At the DFT-r2SCAN level, an In atom (bonded to 5 O; 3.33 Å from the defect) at interstitial H (charge +1; as a hydroxyl; nearest metals Zn at 2.4 Å, In at 2.6 Å, In at 2.7 Å, In at 2.7 Å and Zn at 3.0 Å) in amorphous In-Zn oxide (In:Zn = 2:1) (remark: not checked against measurements; a learned potential made the glass; includes a lasting rearrangement of the glass; without the cell's charged background, about 0.2 eV higher per unit of positive charge; with the core hole its sign may differ) shows an In 1s binding energy shift in the initial-state approximation, relative to the In mean in the pristine film of 0.27 eV and an initial-state In 1s core-level binding energy shift relative to the same atom in the defect-free structure of -0.15 eV.
According to DFT-r2SCAN, an In atom (bonded to 5 O; 2.74 Å from the defect) at interstitial H (charge +1; as a hydroxyl; nearest metals In at 2.5 Å, Ga at 2.6 Å, Zn at 2.6 Å, In at 2.6 Å and In at 2.7 Å) in amorphous In-Ga-Zn oxide (In:Ga:Zn = 3:1:1) (remark: not checked against measurements; a learned potential made the glass; without the cell's charged background, about 0.2 eV higher per unit of positive charge; with the core hole its sign may differ) has an In 1s binding energy shift in the initial-state approximation, relative to the In mean in the pristine film of 0.14 eV and an initial-state In 1s core-level binding energy shift relative to the same atom in the defect-free structure of 0.19 eV.
According to DFT-r2SCAN, an In atom (bonded to 5 O and 1 H; to 6 O without the defect; 2.28 Å from the defect) at an O vacancy holding one H (charge -1; as H on metal; the missing O was bonded to 2 In and 2 Ga; nearest metals In at 1.9 Å, Ga at 1.9 Å, Ga at 2.1 Å, In at 2.6 Å and Ga at 3.5 Å) in In-Ga-O in the amorphous phase (In:Ga at. ratio 2:1) (remark: not checked against measurements; a learned potential made the glass; metals trap two of the electrons, and in HSE06 such forms are almost never as stable as charge +1; without the cell's charged background, about 0.2 eV higher per unit of positive charge; with the core hole its sign may differ) has an In 1s binding energy shift in the initial-state approximation, relative to the In mean in the pristine film of 0.19 eV and an initial-state In 1s core-level binding energy shift relative to the same atom in the defect-free structure of -0.07 eV.
According to DFT-r2SCAN, an In atom (bonded to 5 O; to 6 O without the defect; 3.97 Å from the defect) at an O vacancy holding two H (charge 0; as two H on metals; the missing O was bonded to 1 In, 2 Ga and 1 Zn; nearest metals Ga at 2.0 Å, Ga at 2.2 Å, In at 2.3 Å, Zn at 2.8 Å and Ga at 3.4 Å) in amorphous multicomponent oxide with In, Ga and Zn cations in a mole ratio of 2:3:1 (remark: not checked against measurements; a learned potential made the glass; with the core hole its sign may differ) has an In 1s binding energy shift in the initial-state approximation, relative to the In mean in the pristine film of 0.39 eV and an initial-state In 1s core-level binding energy shift relative to the same atom in the defect-free structure of 0.37 eV.